Computed values

Calculations on a neutral Bi vacancy in SrBi3 (space group Pm-3m) (Bi-rich) with r2SCAN+rVV10 yield a defect formation energy of 0.55 eV.
With r²SCAN, we obtain for a dilute Ta solute in CaGaN (space group P4/nmm) (remark: it replaces Ca; with a chemical potential of -1.28 eV for the replaced atom) a solution energy relative to the elemental solute of -2.23 eV.
With r2SCAN with HSE06 band edges, we obtain for Vac_O in Ca3WO6 (space group P2_1/c) (crystallographic site 4e, x/a = 0.17, y/b = 0.18, z/c = 0.45) (remark: further charges may be stable) a (2+/1+) double donor level above the valence band of 3.78 eV, a (2+/1+) double donor level below the conduction band of 0.90 eV, a (1+/0) donor level above the valence band of 4.06 eV and a (1+/0) donor level below the conduction band of 0.62 eV.
Calculations on a (101)-oriented Ta3Ge surface (space group I-4) (Ge termination above Ta and Ta) with r²SCAN yield an average surface energy of 2.55 J/m² and a directionally averaged mean tensile surface stress f of 3.4 N/m.
Calculations on a (11-1)-oriented Ba3RuO6 surface (space group C2/m) (O termination above Ba and, on the other side, O termination above BaRuO2) with r²SCAN yield an average surface energy of 0.58 J/m² and a directionally averaged mean tensile surface stress f of 0.2 N/m.
With r2SCAN+rVV10, we obtain for a (10-1)-oriented LaBiIn2Se4 surface (space group P2/m) (Se termination above LaIn and, on the other side, Se termination above BiIn) an average surface energy of 0.39 J/m² and a directionally averaged mean tensile surface stress f of 0.2 N/m.
Calculations on a (301)-oriented rutile-type CrO2 surface (O termination above Cr) with r²SCAN yield a specific surface energy of 1.09 J/m².
Calculations on interstitial F diffusion in TiO2 (rutile, q=+1) with RPA+ on r2SCAN's orbitals (remark: At the highest saddle the closed shell isn't the lowest electronic state; this method missed its lab check) yield a ΔEm ([1 -1 0] direction) of 2.36 eV.
With r²SCAN, we obtain for a (110)-oriented luzonite-type InGa3N4 surface (InGaN2 termination above N, from the bulk band edges) a valence band maximum below the vacuum level of 5.48 eV.
Calculations on a (111)-oriented B2 WMo surface (space group Pm-3m) (half a layer of Mo termination above W) with r²SCAN yield an out-of-plane displacement of outer molybdenum atoms (positive away from the slab centre) of -0.27 Å.
Calculations on Te_O in LaAgOTe (space group P4/nmm) (optimal growth conditions for forming the defect) with r2SCAN with HSE06 band edges (remark: further charges may be stable) yield a formation energy with the Fermi level at midgap of 4.01 eV.
Calculations on a random alloy of (Pt0.25Pd0.75)2Al3 (space group P-3m1) with r²SCAN yield an average first-neighbour Pt–Pt interatomic distance of 2.97 Å, a mean Pt–Pd NN distance of 2.95 Å, a mean Pt–Al NN distance of 2.59 Å, an average first-neighbour Pd–Pd interatomic distance of 2.93 Å and a mean Pd–Al NN distance of 2.60 Å.
Calculations on a random alloy of BAs0.969N0.031 (space group F-43m) with r²SCAN yield a mean B–As NN distance of 2.07 Å and a mean B–N NN distance of 1.71 Å.
Calculations on Al on Si's site in Ba3Si2B6O16 (space group P-1) with r2SCAN with HSE06 band edges (remark: further charges may be stable) yield an emission FWHM at 300 K for electron capture in charge state 0 of 0.88 eV.
Calculations on the (110) surface of TmNi4Au (space group F-43m) (ending in half a plane of Ni over TmNi2Au) with r²SCAN yield an out-of-plane displacement of outer nickel atoms (positive away from the slab centre) of -0.18 Å.
Calculations on a (10-11)-oriented μ-Ta6Fe7 surface (half a layer of Ta termination above 2 Fe and, on the other side, half a layer of Ta termination above Ta and Fe) with r²SCAN yield an average surface energy of 3.01 J/m² and a directionally averaged mean tensile surface stress f of 2.1 N/m.
Calculations on Ge_Te in alpha-GeTe (optimal growth conditions for forming the defect) with r2SCAN+rVV10 with HSE06 band edges (remark: further charges may be stable) yield a formation energy with the Fermi level at midgap of 0.66 eV.
With r²SCAN, we obtain for a (101)-oriented olivine-type NaHoGeO4 surface (half a layer of Na termination above 3 O) (remark: 4f levels left out) an energy of occupied surface states above the valence band maximum of 0.47 eV, an offset of the empty surface band minimum below the bulk CBM of 0.37 eV and a direction-averaged surface stress (tensile positive) of 0.2 N/m.
Calculations on a (110)-oriented BaSrMnWO6 surface (space group F-43m) (2 O termination above BaSrMnWO2, from the bulk band edges) with r2SCAN+U yield a valence band maximum below the vacuum level of 5.00 eV.
With HSE, we obtain for the (100) surface of TaO2 (space group P21/c) (ending in O over Ta, from the bulk band edges) a valence band maximum below the vacuum level of 4.70 eV.
Calculations on a dilute P solute in Ti4GeSi3 (space group P2_1/m) with r²SCAN (remark: it replaces Ge; with a chemical potential of 0.0 eV for the replaced atom) yield a solution energy relative to the elemental solute of -0.86 eV.
With DD-RSH-CAM, we obtain for S_Zn in 4H-ZnS (on the 2b lattice site, (x, y, z) = (1/3, 2/3, 0.25)) a ZPL (h⁺ capture at q = -1) of 2.53 eV, a Franck-Condon shift dFC for capture of a hole by a center of charge -1 of 1.19 eV, an average phonon energy for hole capture in charge state -1 of 24 meV, a HR factor S, lower limit (h⁺ capture, charge state -1) of 50.3, a classical activation energy for non-radiative capture of a hole by the defect with charge -1 of 0.38 eV and an emission peak energy for radiative hole capture in charge state -1 of 1.34 eV.
Calculations on interstitial vanadium diffusion in ZnO (q=+3, unpaired electrons: 2) with r²SCAN (remark: In r2SCAN a form with the displaced host atom further from the guest, or the host further rearranged, lies up to 0.3 eV below the lowest compact form) yield a ΔEm for 3D migration of 1.16 eV.
With r2SCAN with HSE06 band edges, we obtain for Sn on In's site in In2Ge2O7 (space group Fd-3m) (remark: further charges may be stable) an unpaired-spin count for q = +1 of 0.00 and an unpaired-spin count for q = 0 of 1.